Q: What does r2SCAN meta-GGA give for C2Ce2Cl (No. 15)?
A: The 3p orbital population per Cl atom (occupied states) is 5.4 and the occupied Cl 3p band center relative to the Fermi level is -6.27 eV.

Q: What does r2SCAN meta-GGA give for GeZnZr (No. 139)?
A: The 4d orbital population per Zr atom (occupied states) is 3.4, the occupied Zr 4d band center relative to the Fermi level is -2.69 eV, the 3d orbital population per Zn atom (occupied states) is 9.9, the occupied Zn 3d band center relative to the Fermi level is -8.13 eV, the 4s orbital population per Ge atom (occupied states) is 1.4 and the occupied Ge 4s band center relative to the Fermi level is -9.52 eV.

Task: estimate the r²SCAN+rVV10 result for Y5Sb4Te (Immm).
Answer: 4d orbital population per Y atom (occupied states) 2.0, 5s orbital population per Sb atom (occupied states) 1.5, occupied Sb 5s band center relative to the Fermi level -9.64 eV, 5p orbital population per Sb atom (occupied states) 3.9, occupied Sb 5p band center relative to the Fermi level -2.76 eV and 5s orbital population per Te atom (occupied states) 1.6

Task: estimate the r²SCAN+rVV10 result for AgAlHg2Te4 (No. 121).
Answer: 4d orbital population per Ag atom (occupied states) 9.9, DOS-weighted average of E − E_VBM over occupied Ag 4d states -3.70 eV, 5d orbital population per Hg atom (occupied states) 10, DOS-weighted average of E − E_VBM over occupied Hg 5d states -6.94 eV, 3p orbital population per Al atom (occupied states) 1.8 and 5s orbital population per Te atom (occupied states) 1.8

Task: estimate the r2SCAN meta-GGA result for Ca2CuNi3 (No. 166).
Answer: 3d orbital population per Ni atom (occupied states) 9.0, occupied Ni 3d band center relative to the Fermi level -1.51 eV, 3d orbital population per Cu atom (occupied states) 9.8 and occupied Cu 3d band center relative to the Fermi level -3.23 eV

Task: estimate the r2SCAN meta-GGA result for Ba2CaMnN4 (No. 61).
Answer: 5p orbital population per Ba atom (occupied states) 5.9, occupied Ba 5p band center relative to the Fermi level -13.11 eV, 3d orbital population per Mn atom (occupied states) 5.0, occupied Mn 3d band center relative to the Fermi level -4.51 eV, 2p orbital population per N atom (occupied states) 4.3 and occupied N 2p band center relative to the Fermi level -3.12 eV

Task: estimate the r2SCAN meta-GGA result for Ag2BaInPd (No. 44).
Answer: 5p orbital population per Ba atom (occupied states) 6.0, occupied Ba 5p band center relative to the Fermi level -13.69 eV, 4d orbital population per Pd atom (occupied states) 9.5, occupied Pd 4d band center relative to the Fermi level -2.62 eV, 4d orbital population per Ag atom (occupied states) 9.9 and occupied Ag 4d band center relative to the Fermi level -4.85 eV

Q: What does r2SCAN meta-GGA give for InO4Ta (No. 109)?
A: The 5s orbital population per In atom (occupied states) is 0.5, the DOS-weighted average of E − E_VBM over occupied In 5s states is -5.16 eV, the 5p orbital population per In atom (occupied states) is 0.6, the DOS-weighted average of E − E_VBM over occupied In 5p states is -3.44 eV, the 5d orbital population per Ta atom (occupied states) is 2.2 and the DOS-weighted average of E − E_VBM over occupied Ta 5d states is -3.72 eV.

Task: estimate the r2SCAN meta-GGA result for In2La5Rh3 (No. 199).
Answer: 5d orbital population per La atom (occupied states) 2.1, occupied La 5d band center relative to the Fermi level -2.03 eV, 4f orbital population per La atom (occupied states) 0.2, occupied La 4f band center relative to the Fermi level -1.79 eV, 4d orbital population per Rh atom (occupied states) 8.3 and occupied Rh 4d band center relative to the Fermi level -2.59 eV

Q: What does r²SCAN+U give for CrFeLi2O8P2 (No. 11)?
A: The 2p orbital population per O atom (occupied states) is 5.1 and the DOS-weighted average of E − E_VBM over occupied O 2p states is -5.86 eV.

Q: What does r2SCAN meta-GGA give for Lu2MnO2Se2 (No. 115)?
A: The 2p orbital population per O atom (occupied states) is 4.9, the DOS-weighted average of E − E_VBM over occupied O 2p states is -3.70 eV, the 4p orbital population per Se atom (occupied states) is 4.9 and the DOS-weighted average of E − E_VBM over occupied Se 4p states is -2.36 eV.

Task: estimate the r²SCAN+rVV10 result for AgAuBaSb2 (No. 119).
Answer: 5s orbital population per Sb atom (occupied states) 1.7, occupied Sb 5s band center relative to the Fermi level -10.06 eV, 5p orbital population per Sb atom (occupied states) 4.0 and occupied Sb 5p band center relative to the Fermi level -3.58 eV